1. TiNb5Ge3 in R3: PBEsol density of states within about 0.2 eV of the Fermi level 0.541 states/eV per atom
2. Co5Al4Sn in P4/mmm, #123: PET-OMat-S (machine-learned potential) formation energy -0.43 eV/atom
3. C18H10F3NO6S4 in P-1, #2, at 1 GPa: M06-HF computed smallest direct gap 6.718 eV
4. Hf2Co in I4/mcm, #140: r2SCAN density 13.02 g/cm³, mean distance to the nearest neighbour 2.670 Å, lattice constant a 6.206 Å, lattice constant c 5.508 Å, mean distance from the Hf site to its 15 nearest neighbours 3.125 Å
5. D03 Fe3Al, +1.5% uniaxial strain along [110]: HSE06 magnetic moment 1.99 μB/atom [expt.: unstrained Fe3Al (Fm-3m): saturation moment per atom = 1.3 μB]
6. Ta2Zn2C in R-3m, #166, on the lattice of Ta2Au2C: BEEF-vdW computed band gap 0.00 eV
7. Cu2InBTe4 in I-4: PBEsol formation energy 0.00 eV/atom
8. Sr4ZnCdSn4O2S12 in P-4, #81: MACE-MPA-0 (machine-learned potential) (remark: without LO-TO splitting) highest zone-center phonon 624 cm-1